Computed values

DFT-r2SCAN gives tetragonal KNaLiNiO₂ [No. 119] a minimum optical phonon frequency ω_min at the Γ point (imaginary modes negative) of -600.3 cm-1.
DFT-r2SCAN predicts that monoclinic SnTiO₄ [No. 9] has an average volume per atom of 23.9 Å^3/atom.